First-principles data

Q: What does r2SCAN shifted to the HSE06 gap give for RbK2ZrF7 in Cm?
A: The static index of refraction (electronic only) is 1.43, the electronic part of the relative permittivity (ε_el) is 2.04, the refractive index at 589 nm is 1.43, the birefringence Δn at long wavelengths is 0.002, the birefringence at 589 nm is 0.002 and the constringence is 87.